1. a-Al₂O₃ functionalized with OH at 7.2 groups/nm², surface O atom (bonded to 3 Al; accepting an H bond from O; 2.9 Å below the adsorbate-free surface's top heavy atom) beside intact adsorbed pyrrole, coverage = 0.90/nm2: r²SCAN+rVV10 (remark: one small patch, and a learned potential made the glass; the surface is metastable, as it has a lower form; a bond of the surface opens) length of the shortest oxygen–aluminum bond 1.78 Å, longest O-Al bond distance 1.97 Å, d(H···A) of the H-bond accepted from O 1.54 Å